When ordered Rb₀.₅Na₀.₅IO₃ (Pm) is calculated with HSE, the mean distance from the Na site to its 12 nearest neighbours is 3.176 Å.